{"formula": "monoclinic zirconia", "case": "S(O) center, charge +1, spin 1/2, on the O site with 3 Zr at a mean 2.09 Å, about C1 symmetry, nucleus: Zr with 6 O at 2.06 to 2.27 Å and 1 S at 2.45 Å, 2.45 Å from the atom with the most spin", "xc": "PBEsol on HSE06 geometries", "remark": "this charge is never the stable one; the isotropic part lacks core polarization", "Zr-91 spin-dipolar hyperfine constant A_dip (A∥ = A_iso + 2A_dip) [MHz]": -3.34}
{"formula": "zircon-type ZrSiO4", "case": "Va(O)-H(i), charge -2, spin 1/2, about C1 symmetry, nucleus: Zr with 1 H at 2.02 Å and 7 O at 2.11 to 2.33 Å, 3.15 Å from the atom with the most spin", "xc": "PBEsol on HSE06 geometries", "remark": "hardly checked against measurements for such a metal; the orbital term is left out, and may be large; the isotropic part lacks core polarization", "Zr-91 spin-dipolar hyperfine constant A_dip (A∥ = A_iso + 2A_dip) [MHz]": -10.3}